- orthorhombic Pr2NiO4 [Cmce], O self-interstitial (O_i): r2SCAN+U (remark: 4f moments left out) binding energy of one added O atom -0.35 eV, volume that one added O atom takes up 8.9 Å³, change of the cell's net moment with one O atom added 0.00 μB, size of the change of volume on adding one O atom 8.9 Å³
- Ba6Sr4V6O25 [P1], interstitial O: r2SCAN meta-GGA binding energy of one added O atom 1.08 eV, volume that one added O atom takes up -6.7 Å³, change of the cell's net moment with one O atom added 0.00 μB
- B27-TiB, O interstitial defect (O_i): r2SCAN meta-GGA binding energy of one added O atom 2.74 eV, volume that one added O atom takes up 6.3 Å³, change of the cell's net moment with one O atom added 0.00 μB
- Hf5Ir3B [P63/mcm], interstitial O: DFT (PBEsol) binding energy of one added O atom 3.08 eV, volume that one added O atom takes up 8.3 Å³, change of the cell's net moment with one O atom added 0.00 μB
- Ba4La2Cu5TiO14 [P4/mmm], interstitial O: r2SCAN meta-GGA binding energy of one added O atom 1.06 eV, volume that one added O atom takes up -2.9 Å³, change of the cell's net moment with one O atom added 0.00 μB, size of the change of volume on adding one O atom 2.9 Å³
- Hf9AlSi4 (hafnium aluminum silicide) [Fmmm], O interstitial defect (O_i): r2SCAN meta-GGA binding energy of one added O atom 4.27 eV, volume that one added O atom takes up 7.7 Å³, change of the cell's net moment with one O atom added 0.00 μB
- Ti5Ge4 (titanium germanide) [Pnma], O interstitial defect (O_i): r2SCAN meta-GGA binding energy of one added O atom 2.65 eV, volume that one added O atom takes up 8.1 Å³, change of the cell's net moment with one O atom added 0.00 μB
- intermetallic Ta4Pd [Fmmm], O interstitial defect (O_i): r2SCAN meta-GGA binding energy of one added O atom 4.16 eV, volume that one added O atom takes up 4.7 Å³, change of the cell's net moment with one O atom added 0.00 μB
- Ba4CaLaFe6O16 [Pmmm], O self-interstitial (O_i): r2SCAN+U binding energy of one added O atom 0.00 eV, volume that one added O atom takes up 2.0 Å³, change of the cell's net moment with one O atom added 0.00 μB, size of the change of volume on adding one O atom 2.0 Å³
- Nb5WOs2 [P-4m2], interstitial O: r2SCAN meta-GGA binding energy of one added O atom 1.31 eV, volume that one added O atom takes up 8.7 Å³, change of the cell's net moment with one O atom added 0.00 μB
- intermetallic Zr5Al4 [P63/mcm], O interstitial defect (O_i): r2SCAN meta-GGA binding energy of one added O atom 4.70 eV, volume that one added O atom takes up 4.5 Å³, change of the cell's net moment with one O atom added 0.00 μB
- Nb3Te (niobium telluride) [Pm-3n], O interstitial defect (O_i): r2SCAN meta-GGA (remark: in a cell of 16 atoms) binding energy of one added O atom 2.41 eV, volume that one added O atom takes up 12.6 Å³